Simulation summary

InPt2Pd2 (C2/c), (20-1) facet / r2SCAN / E_surf: 1.33 J m-2
Pd13Se2 (P-1) / r2SCAN / shear modulus: 25 GPa / modulus of elasticity in tension: 70 GPa
Co2Bi2O5 (Pca2_1) / r²SCAN+U+rVV10 / formation energy: -1.27 eV per atom
GaCuSi2 (Cmmm) / r2SCAN / V/N: 17.2 Å^3/atom